Calculated properties

Ti₂CaO₅ (Pbam), Ti_Ca defect
functional: r2SCAN with HSE06 band edges
remark: further charges may be stable
emission linewidth at room temperature for electron capture by the +3 charge state: 0.72 eV